First-principles data

Crystal; System; Functional; Remark; Result
amorphous oxide with a metal composition of In:Ga:Zn = 1:3:2; "Zn atom (with a share of the trapped electrons; neighbours O at 1.95, 2.08 and 2.08 Å; nearest metal Ga at 2.38 Å; 2.48 Å from the defect) at interstitial H (charge -1; as a hydroxyl; nearest metals Zn at 2.4 Å, Zn at 2.5 Å, Ga at 2.5 Å, Zn at 2.8 Å and In at 3.1 Å)"; LAK on r²SCAN geometries; "such values missed their lab check; a learned potential made the glass; metals trap two of the electrons, and in HSE06 such forms are almost never as stable as charge +1; includes a lasting rearrangement of the glass"; "⁶⁷Zn quadrupole coupling constant (C_Q) 35.9 MHz; quadrupolar asymmetry parameter η_Q 0.12"
a-InGaZnO₄ at a low density of 5.24 g/cm³; "Zn atom (bonded to 5 O; to 4 O without the defect; 3.89 Å from the defect) at interstitial H (charge -1; as a hydroxyl; nearest metals In at 2.6 Å, Zn at 2.6 Å, Ga at 3.0 Å, Ga at 3.0 Å and Ga at 3.1 Å)"; r²SCAN; "such values missed their lab check; a learned potential made the glass; metals trap two of the electrons, and in HSE06 such forms are almost never as stable as charge +1; the sign means little, as η is near 1"; "⁶⁷Zn quadrupole coupling constant (C_Q) -22.0 MHz; quadrupolar asymmetry parameter η_Q 0.93"
amorphous oxide with a metal composition of In:Ga:Zn = 2:1:3; "Zn atom (bonded to 5 O; 2.74 Å from the defect) at interstitial H (charge -1; as a hydroxyl; nearest metals In at 2.5 Å, Zn at 2.7 Å, In at 2.8 Å, In at 2.8 Å and In at 3.1 Å)"; r²SCAN; "such values missed their lab check; a learned potential made the glass; it may ionize in a larger cell; metals trap two of the electrons, and in HSE06 such forms are almost never as stable as charge +1; includes a lasting rearrangement of the glass"; "⁶⁷Zn quadrupole coupling constant (C_Q) 14.8 MHz; quadrupolar asymmetry parameter η_Q 0.35"
a-In-Zn-O (cation ratio In:Zn = 1:3); "Zn atom (bonded to 4 O; 3.83 Å from the defect) at an O vacancy (charge +2; the missing O was bonded to 2 In and 1 Zn; nearest metals In at 2.3 Å, Zn at 2.3 Å, In at 2.7 Å, Zn at 2.8 Å and Zn at 2.9 Å)"; LAK on r²SCAN geometries; "such values missed their lab check; a learned potential made the glass; the sign means little, as η is near 1"; ⁶⁷Zn quadrupole coupling constant (C_Q) 19.1 MHz
amorphous oxide with a metal composition of In:Ga:Zn = 1:3:6; "Zn atom (with a share of the trapped electrons; neighbours O at 1.96, 1.98 and 2.03 Å; nearest metal Ga at 2.52 Å; 1.53 Å from the defect) at an O vacancy (charge 0; the missing O was bonded to 1 Ga and 3 Zn; nearest metals Zn at 1.5 Å, Ga at 1.5 Å, Zn at 2.0 Å, Zn at 2.3 Å and Zn at 3.4 Å)"; r²SCAN; "such values missed their lab check; a learned potential made the glass"; "⁶⁷Zn quadrupole coupling constant (C_Q) 14.4 MHz; quadrupolar asymmetry parameter η_Q 0.36"
amorphous oxide with a metal composition of In:Ga:Zn = 1:1:2; "Zn atom (bonded to 4 O; 3.99 Å from the defect) at an O vacancy (charge +2; the missing O was bonded to 1 In, 1 Ga and 2 Zn; nearest metals Zn at 1.8 Å, In at 2.3 Å, Zn at 2.5 Å, Zn at 3.0 Å and Ga at 3.1 Å)"; LAK on r²SCAN geometries; "such values missed their lab check; a learned potential made the glass; includes a lasting rearrangement of the glass"; ⁶⁷Zn quadrupole coupling constant (C_Q) 19.4 MHz
amorphous oxide with a metal composition of In:Ga:Zn = 1:2:1; "Zn atom (bonded to 5 O; 3.97 Å from the defect) at interstitial H (charge -1; as a hydroxyl; nearest metals Ga at 2.5 Å, Ga at 2.6 Å, Ga at 2.6 Å, Ga at 2.6 Å and In at 2.6 Å)"; r²SCAN; "such values missed their lab check; a learned potential made the glass; metals trap two of the electrons, and in HSE06 such forms are almost never as stable as charge +1"; "⁶⁷Zn quadrupole coupling constant (C_Q) 21.5 MHz; quadrupolar asymmetry parameter η_Q 0.15"
a-Ga-Zn-O (cation ratio Ga:Zn = 1:5); "Zn atom (bonded to 4 O; 3.69 Å from the defect) at interstitial H (charge -1; as a hydroxyl; nearest metals Zn at 2.5 Å, Zn at 2.6 Å, Zn at 2.7 Å, Zn at 3.0 Å and Zn at 3.0 Å)"; r²SCAN; "such values missed their lab check; a learned potential made the glass; it may ionize in a larger cell; metals trap two of the electrons, and in HSE06 such forms are almost never as stable as charge +1"; "⁶⁷Zn quadrupole coupling constant (C_Q) -20.6 MHz; quadrupolar asymmetry parameter η_Q 0.54"
amorphous oxide with a metal composition of In:Ga:Zn = 2:1:2; "Zn atom (bonded to 5 O; 3.85 Å from the defect) at an O vacancy (charge +2; the missing O was bonded to 1 In, 1 Ga and 1 Zn; nearest metals Zn at 2.3 Å, Ga at 2.7 Å, In at 3.0 Å, In at 3.1 Å and Ga at 3.4 Å)"; LAK on r²SCAN geometries; "such values missed their lab check; a learned potential made the glass"; ⁶⁷Zn quadrupole coupling constant (C_Q) -22.9 MHz
amorphous In-Ga-Zn oxide (In:Ga:Zn = 1:1:4); "Zn atom (bonded to 4 O; 3.19 Å from the defect) at interstitial H (charge -1; as a hydroxyl; nearest metals Ga at 2.4 Å, Zn at 2.5 Å, Zn at 2.6 Å, Ga at 2.8 Å and Ga at 3.0 Å)"; LAK on r²SCAN geometries; "such values missed their lab check; a learned potential made the glass; it may ionize in a larger cell; metals trap two of the electrons, and in HSE06 such forms are almost never as stable as charge +1"; ⁶⁷Zn quadrupole coupling constant (C_Q) -17.2 MHz
a-In-Zn-O (cation ratio In:Zn = 1:1); "Zn atom (bonded to 5 O; 3.56 Å from the defect) at an O vacancy holding one H (charge +1; as H on metal; the missing O was bonded to 3 In and 1 Zn; nearest metals In at 2.0 Å, In at 2.3 Å, In at 2.5 Å, Zn at 2.6 Å and Zn at 2.6 Å)"; HSE06 on r²SCAN geometries; "such values missed their lab check; a learned potential made the glass; the sign means little, as η is near 1"; ⁶⁷Zn quadrupole coupling constant (C_Q) -11.0 MHz
amorphous In-Zn oxide (In:Zn = 1:5); Zn atom (bonded to 4 O at 1.89 to 2.05 Å), defect-free, quenched sample 2; r²SCAN with semicore states; "such values missed their lab check; a learned potential made the glass"; ⁶⁷Zn quadrupole coupling constant (C_Q) -27.9 MHz
amorphous oxide with a metal composition of In:Ga:Zn = 5:1:6; "Zn atom (bonded to 4 O; 3.57 Å from the defect) at an O vacancy holding one H (charge -1; as H on metal; the missing O was bonded to 1 In, 1 Ga and 2 Zn; nearest metals Zn at 1.9 Å, Ga at 1.9 Å, In at 2.2 Å, Zn at 2.3 Å and Zn at 3.4 Å)"; HSE06 on r²SCAN geometries; "such values missed their lab check; a learned potential made the glass; it may ionize in a larger cell; metals trap two of the electrons, and in HSE06 such forms are almost never as stable as charge +1"; ⁶⁷Zn quadrupole coupling constant (C_Q) 20.9 MHz
amorphous oxide with a metal composition of In:Ga:Zn = 5:1:3; "Zn atom (neighbours O at 1.88, 1.97, 1.98 and 2.17 Å; nearest metal In at 2.90 Å; 3.97 Å from the defect) at interstitial H (charge +1; as a hydroxyl; nearest metals In at 2.5 Å, In at 2.5 Å, In at 3.0 Å, In at 3.0 Å and In at 3.0 Å)"; HSE06 on r²SCAN geometries; "such values missed their lab check; a learned potential made the glass"; "⁶⁷Zn quadrupole coupling constant (C_Q) 46.4 MHz; quadrupolar asymmetry parameter η_Q 0.48"